Simulation summary

At the r2SCAN+rVV10 level, the ligand transfer O* + COCl2 → O-COCl* + Cl*, which hands Cl to a top Hf atom (originally bonded to 5 O) on bare amorphous HfO2 (1.19 nm² cell) (remark: one patch of a glass that a learned potential made) shows a Cl-Hf distance at the transition state (a bond that the reaction forms) of 2.71 Å, a C-O distance at the transition state (a bond that the reaction forms) of 2.21 Å, a C-Cl distance at the transition state (a bond that the reaction breaks) of 1.93 Å and a lower bound on the transition state's imaginary frequency of 177 cm-1.